Computed values

| formula | symmetry | case | functional | remark | surface energy γ [J/m²] |
|---|---|---|---|---|---|
| NaGaSe2 | Pna21 | (110) surface | r2SCAN+rVV10 | perhaps lowered by a distortion | 0.43 |
| Ca₄V₂O₉ (001) surface | P2₁/m | - | r2SCAN+U | - | 0.49 |
| BaNd2CuO5 | P4/mbm | (001) surface | DFT-r2SCAN | - | 1.31 |
| GeSe₂ (111) surface | Fdd2 | - | r2SCAN+rVV10 | - | 0.24 |
| Sr₃Nb₂O₇ (101) surface | I4/mmm | - | r2SCAN+rVV10 | - | 1.28 |
| GeSi₄H₂ (011̄3) surface | P3̄m1 | - | r2SCAN+D4 | - | 1.08 |
| HgSb₂O₆ (0001) surface | P3̄1m | alternative termination | DFT-r2SCAN | may be polar | 1.30 |
| TlAg₂AlS₄ (101) surface | I4̄ | - | r2SCAN+rVV10 | - | 0.51 |